{"formula": "Cd2Zn3S3Te2", "sg": "R3m", "case": "+0.5% biaxial strain in the (11-20) plane", "xc": "GGA-PBEsol", "volume [Å³ per atom]": 24.9}
{"formula": "CsMnAsO₄", "sg": "Pnma, No. 62", "xc": "PBE+U", "lattice constant a [Å]": 9.585, "lattice constant b [Å]": 5.915, "lattice constant c [Å]": 10.40}
{"formula": "MgCoO₂", "sg": "R-3m, No. 166", "case": "under an applied pressure of 4 GPa", "xc": "vdW-DF2", "net moment [μB per atom]": 0.75}
{"formula": "Mg₄GeSiO₈", "sg": "P3m1, No. 156", "xc": "PET-MAD-S 1.6 (machine-learned potential)", "volume [Å³ per atom]": 10.7}